First-principles data

Task: estimate the LAK on r2SCAN geometries result for an H atom (neighbours Ga at 1.55 Å (which has 3 O), Zn at 2.23 Å (4 O); nearest O at 2.51 and 2.66 Å) at interstitial H (charge -1; as H on metal; nearest metals Ga at 1.6 Å, Zn at 2.2 Å, Zn at 2.8 Å, Ga at 2.9 Å and Ga at 3.0 Å) in a-Ga-Zn-O (cation ratio Ga:Zn = 5:1) (remark: such values missed their lab check, which had only other elements; a learned potential made the glass; usually not the lowest form at this charge).
Answer: nuclear quadrupole coupling constant C_Q of ²H 0.085 MHz and quadrupole asymmetry parameter η 0.03

Q: What does DFT-HSE06 give for the Sc-Mg pair (ScHf–MgHf) in ferroelectric orthorhombic hafnium oxide (charge 0, spin 1/2, about C1 symmetry, nucleus: O with 2 Hf at 2.12 to 2.16 Å and 1 Mg at 2.43 Å, with the most spin) (remark: a lower, rearranged state exists; the electron may be partly the host's own)?
A: The oxygen-17 hyperfine interaction tensor eigenvalue closest to zero is 75.2 MHz, the ¹⁷O A-tensor eigenvalue of intermediate magnitude is 76.5 MHz, the oxygen-17 hyperfine interaction tensor eigenvalue farthest from zero is -286 MHz and the core contribution to the ¹⁷O Fermi contact term is 103 MHz.